First-principles data

Compound  Space group  System  Theory  Remark  Result  observed
CO4Ti  F-43m, No. 216  -  PBE  -  bulk modulus 132 GPa  -
Ge2SbTe5Y  P3m1, No. 156  at 2 GPa  GLLB-SC  -  mean electron mass 0.37 m_e  -
AlBiO3  R3m, No. 160  -  mBJ  -  hole mass (harmonic mean over directions) 1.528 m_e  -
Au4Cd  R-3m, No. 166  -  PBE  -  volume 18.5 Å³/atom  -
orthorhombic nickel monosilicide  Pnma, No. 62  (100) in-plane biaxial strain of -1.5%, no out-of-plane cell relaxation  GFN1-xTB (tight binding)  doubtful: it relaxed to a cell whose proportions differ from the given one's by over 8%  energy relative to the unstrained cell 3.499 meV/atom; mean in-plane stress, positive in tension -3.023 GPa  -
CNTi2  R-3m, No. 166  -  PBEsol  -  lattice constant a 3.004 Å; lattice constant c 14.74 Å; density 5.266 g/cm³; mean distance to the nearest neighbour 2.123 Å  -
La2Ni7  R-3m  -2% biaxial strain in the (0001) plane  PBE  -  density of states within about 0.4 eV of the Fermi level 0.915 states/eV per atom  -
ordered BiTe0.5Se0.5  P3m1, No. 156  -  MACE-MPA-0+D3(BJ) (machine-learned potential)  -  volume 31.7 Å³/atom  -
Mn3AlC  Pm-3m  spins alternating (111) planes  rSCAN  -  density of states within about 0.4 eV of the Fermi level 0.707 states/eV per atom; largest spin moment on one atom 1.974 μB  Mn3AlC (perovskite type, Pm-3m): ordered moment 1.25 μB (for Mn)
Al2Ga  P-3m1, No. 164  biaxially strained by +1.2% in the (0001) plane  PBEsol  without LO-TO splitting  top optical phonon 282 cm-1  -
CuNaO2Zn  I4mm, No. 107  at 7.5 GPa  PBE+D3(BJ)  -  density of states within about 0.2 eV of the Fermi level 0.149 states/eV per atom  -
AgAsCa  P63/mmc, No. 194  at the lattice parameters of SrAgAs  WC  doubtful  density of states within about 0.2 eV of the Fermi level 0.031 states/eV per atom  -